DFT results

ordered K0.25Li0.75I in Pm-3m; PBE+D3(BJ) (remark: doubtful: the cell and its end members may not have kept one structure); energy relative to the composition-weighted average of KI and LiI in their Fm-3m forms 109.7 meV atom⁻¹
KLiI2 in P4/mmm; PBE+D3(BJ) (remark: doubtful: the cell and its end members may not have kept one structure); energy relative to the composition-weighted average of KI and LiI in their Fm-3m forms 117.5 meV atom⁻¹
ordered K0.75Li0.25I in Pm-3m; PBEsol (remark: doubtful: the cell and its end members may not have kept one structure); energy relative to the composition-weighted average of KI and LiI in their Fm-3m forms 67.40 meV atom⁻¹